DFT results

Calculations on M'-lutetium tantalate (+1% uniaxial strain along [010]) with AM05 yield a calculated band gap Eg of 4.04 eV.
Calculations on a two-dimensional (2D) nanosheet of MoSSe with DFT (PBE) (remark: doubtful) yield a work function of 5.09 eV.
With DFT (PBE), we obtain for a sheet of MgZnAsCl (-0.5% biaxial strain in its plane) a calculated minimum direct energy gap of 1.156 eV.
With r2SCAN meta-GGA, we obtain for ordered Cd0.5Zn0.5In2O4 (space group F-43m) an average volume per atom of 13.4 Å^3/atom.
With PBE+U, we obtain for Mn5AgF12 (space group Cmmm) an average volume per atom of 14.0 Å^3/atom.
Calculations on YVO3 (space group Pnma) (started as P21/c) with r2SCAN meta-GGA (remark: doubtful: it includes the strain energy of another functional's geometry) yield a formation energy per atom of -3.33 eV atom⁻¹.
Calculations on GaH2F (space group P4/mmm) with WC yield a DOS near EF (about ±0.2 eV) of 0.064 states/eV per atom.
Calculations on W2Mo2S3Se5 (space group P3m1) (-3% biaxial strain in the (0001) plane, other dimensions held) with PBE+D3(BJ) yield a me* of 0.45 m0.